DFT results

| compound | space group | case | theory | remark | result |
|---|---|---|---|---|---|
| Ir<sub>2</sub>RhPt | I4/mmm | - | r²SCAN | - | bulk modulus 327 GPa |
| SbIn | Pm-3m | at the lattice parameters of RhIn | GGA-PBEsol | doubtful | mean density of states in a window of roughly ±0.2 eV centred on E<sub>F</sub> 0.368 states/eV per atom |
| Mo<sub>2</sub>CSi | P-6m2 | - | GGA-PBEsol | - | θ<sub>D</sub> from the mean sound velocity 649.0 K |
| B<sub>3</sub>PAsSb | Imm2 | - | PBEsol+D3(BJ) | - | hole effective mass m<sub>h</sub>* harmonically averaged over directions 0.239 mₑ |